Calculated properties

According to RPBE//r2SCAN+rVV10, the reaction O-SiMe2(NMe2)* + N2H4 → O-SiMe2(NHNH2)* + HNMe2 (co-reactant's ligand exchange; following O-H* + SiMe2(NMe2)2 → O-SiMe2(NMe2)* + HNMe2; the grafted Si is bonded to one O of the surface) on α-cristobalite SiO2(101) with 4.9 single Si-OH groups per nm² (1.63 nm² surface cell) (remark: r2SCAN+rVV10 missed its lab check on barriers; a higher saddle may lie on the way) has a transition-state energy relative to the adsorbed state of 1.56 eV, a ΔE‡ measured from the infinitely separated reactants of 1.21 eV and a backward barrier from the adsorbed products of 1.10 eV.
According to LAK on r2SCAN geometries, an O atom (bonded to 2 In and 1 Ga; 3.73 Å from the defect) at interstitial H (charge +1; as a hydroxyl; nearest metals Ga at 2.5 Å, In at 2.6 Å, In at 2.6 Å, In at 2.9 Å and In at 2.9 Å) in indium gallium oxide (amorphous, 1 In per 2 Ga) (remark: such values missed their lab check; a learned potential made the glass; includes a lasting rearrangement of the glass) has a ¹⁷O C_Q of 4.52 MHz.
At the PBE0-D3(BJ)/SMD//B3LYP-D4 level, the aqueous reaction HF + H15FSi10 (SMILES F[SiH]1[SiH]2[SiH2][SiH]3[SiH2][SiH]([SiH2]2)[SiH2][SiH]1[SiH2]3) → H16F2Si10 (SMILES F[SiH](F)[SiH]1[SiH2][SiH]2[SiH2][SiH2][SiH2][SiH]([SiH2]2)[SiH2]1) (undissociated molecules at 1 mol/L in pure water, no explicit solvent) (remark: checked against only a few measurements; the continuum hydrates HF too weakly) shows a free-energy change ΔG from reactants to products at 25 °C of -68.1 kJ mol⁻¹.
According to r2SCAN+rVV10, the etch step *WOF2 + *F → WOF3(g) (the W is an adatom, and takes F from the terrace) on F-covered W(110) (8.0 F atoms per nm² on the terrace) (1.13 nm² surface cell) (remark: the saddle may be that of another motion) has a Bader charge on the reacting F atom in the transition state of -0.70 e.
According to ωB97M-V/SMD//B3LYP-D4, the intermediate in the aqueous cleavage of the Ge-Sn bond of GeH3-SnH3 (a cluster model of GeSn) by water (3 further explicit waters, in pure water, direct path with no adduct; at this point: with the bond broken and a new group on the center) has an IAO atomic charge at the Ge centre of 0.84 e, an IAO atomic charge on the departing Sn atom of -0.11 e and a new-bond Ge–O Wiberg index of 0.60.
According to r2SCAN + Kubo-Greenwood on PBEsol geometries, random vacancies on the Hf sublattice of Hf1 N1 (space group No. 225) (2.9 defects per 100 lattice sites, i.e. 6% of the Hf sublattice, static lattice, directionally averaged) (remark: not checked against measurements) has a residual resistivity ρ0 of 15.5 μΩ-cm and a concentration-normalised residual resistivity of the defects of 5.4 μΩ cm per % of sites.
At the B3LYP-D4/C-PCM level, the aqueous-phase hydrolysis of the Si-N linkage by H3O⁺ in the Si(NH2)3-NHBH2 cluster representing SiBN (3 additional explicit H₂O, etchant at 1 mol L⁻¹, associative reaction path) (remark: this method missed its lab check; probably overstates the barrier, as another protonated group would leave first; ωB97M-V's Si-N barriers are far below those from measured etch rates) shows a rise in G at 25 °C evaluated between the same two points as the ωB97M-V barrier of 116.9 kJ mol⁻¹.
At the hybrid DFT (HSE06) level, an O vacancy with 2 N in place of 2 O beside it near the interface of amorphous Al2O3 on bixbyite In2O3(001) (0.0 Å into the bixbyite In2O3 from interface 1) (remark: one site in one model; the defect moves or rebonds away from this site; this method missed its lab check) shows an isotropic N-14 hyperfine coupling constant of the atom with the largest spin density, charge state +1 of 21.9 MHz.